DFT results

compound; system; method; remark; result
H-passivated Si(001)-(2×1); "reaction AsH3(g) + H* → AsH2* + H2(g) (exchange with a surface group; the two bonds swap partners) at a surface Si atom, surface supercell of 2.36 nm²"; ωB97M-V//r²SCAN+rVV10 with a CCSD(T) cluster correction; not checked against measurements; "forward reaction barrier from the adsorbed state 2.43 eV; ΔE‡ measured from the infinitely separated reactants 2.16 eV; reverse barrier from the adsorbed products 2.58 eV; energetic span δE, max(Ej − Ei) with state j after state i, desorption included 2.43 eV"
methylated amorphous SiO2 (a model of SiOCH), with 2.8 Si-CH3 and 1.4 OH per nm²; reaction O-H* + HBpin → O-B(pin)* + H2 (HBpin = pinacolborane), 1.45 nm² cell; r²SCAN+rVV10; "this method missed its lab check on barriers; one patch of a glass that a learned potential made; the slab may have a lower form"; "transition-state energy relative to the adsorbed state 1.68 eV; transition-state level, with the zero of energy at the separated reactants 0.92 eV"